DFT (r2SCAN) gives TaCoRuRh [Pmmm] an elastic constant (C44) of 178 GPa, an elastic constant (C55) of 162 GPa and an elastic constant (C66) of 170 GPa.
r2SCAN+rVV10 gives SrLaCuTe2Se [Cmcm] a mean Bader charge (Sr) of 1.51 e, a mean Bader charge (La) of 1.73 e, a mean Bader charge (Cu) of 0.20 e, a mean Bader charge (Te) of -1.11 e and a mean Bader charge (Se) of -1.21 e.